Formula & Space group & Case & Theory & Remark & Formation energy [eV] \\
\hline
C6 Si5 Sn1 & #156 & neutral C-site vacancy (site 1 of 6), pure-element reservoirs, 48-atom supercell & MACE-MPA-0 (machine-learned potential) & - & 3.26 \\
S1 Sb2 Te2 & #1 & neutral Sb on the S site (site 1 of 3), pure-element reservoirs, 30-atom supercell & PBE+D3 & doubtful & 0.48 \\
Al2 Ga1 O6 Sc1 & #146 & neutral Ga-site vacancy, pure-element reservoirs, 40-atom supercell & rSCAN & doubtful: it includes the strain energy of another functional's geometry & 9.36 \\
tetragonal scheelite bismuth orthovanadate & - & neutral native vanadium interstitial, pure-element reservoirs, 24-atom supercell & r2SCAN & - & -0.24 \\
La2 Lu2 O9 Y2 & #156 & neutral Lu on the La site (site 2 of 2), pure-element reservoirs, 45-atom supercell & r2SCAN & doubtful: it includes the strain energy of another functional's geometry & -0.44 \\
Ge2 Sn1 & #156 & neutral Ge on the Sn site (site 3 of 4), 36-site supercell, μ_Sn at the Sn-rich limit & PBE & - & -0.39 \\
Mo1 Si8 W3 & #10 & neutral C at an interstitial site, pure-element reservoirs, 24-atom supercell & r2SCAN & - & 4.73 \\
alpha-tellurium dioxide & #92 & neutral native O interstitial, 24-site supercell, μ_O at the O-rich limit & r2SCAN & doubtful: it includes the strain energy of another functional's geometry & 0.97 \\
MgCu2-type SrAl2 & Fd-3m & neutral Sr vacancy, 48-atom cell, Sr-rich & MACE-MPA-0 (machine-learned potential) & - & 1.85 \\
In4 S1 Se1 Te2 & #156 & neutral S-site vacancy, pure-element reservoirs, 32-atom supercell & PET-OMat-S+D3(BJ) (machine-learned potential) & - & 2.58 \\
Al2 C1 N1 Zr4 & #164 & neutral Zr-site vacancy (next to 3 C), pure-element reservoirs, 32-atom supercell & PBEsol & - & 5.91 \\
cubic double perovskite cesium silver indium bromide & - & neutral In-site vacancy, pure-element reservoirs, 40-atom supercell & PBEsol & doubtful & 3.59 \\